Calculated properties

reaction step from MoO2I2* and Si(CH3)3* to MoO2I* and SiI(CH3)3* on the Mo(110) facet by harmonic transition-state theory on rev-vdW-DF2 (remark: this method missed its lab check on barriers; a bond is so stretched that an adsorbate may be little more than its pieces) -> log10 of the backward rate constant in site⁻¹ s⁻¹ at 300 °C and unit coverages 5.4
elementary step RuH(PF3)3* + * → RuH(PF3)2* + PF3* on Ru(0001) by harmonic transition-state theory on rev-vdW-DF2 (remark: this method missed its lab check on barriers; a bond is so stretched that an adsorbate may be little more than its pieces; a ligand is bound by another atom than usual; an earlier saddle may be higher) -> log10 of the backward rate constant in site⁻¹ s⁻¹ at 300 °C and unit coverages 6.2
splitting of adsorbed SiI3N(CH3)2 into adsorbed SiI2N(CH3)2 and one iodine adatom on the silicon-terminated (10-11) plane of hexagonal MoSi2 by harmonic transition-state theory on RPBE//rev-vdW-DF2 (remark: the surface itself rearranges) -> log10 of the backward rate constant in site⁻¹ s⁻¹ at 300 °C and unit coverages 3.0, base-10 logarithm of the reactive sticking coefficient at 300 °C -13.4
reaction TiCpCl* → Ti(Cp)* + Cl* on Si-terminated C49-TiSi2(021) (axes a < c < b) by harmonic transition-state theory on rev-vdW-DF2 (remark: this method missed its lab check on barriers; the saddle has no imaginary mode on a rigid slab; the surface itself rearranges; the barrier may be far too high, as the path may not begin at the reactant's lowest pose) -> log10 of the backward rate constant in site⁻¹ s⁻¹ at 300 °C and unit coverages 5.0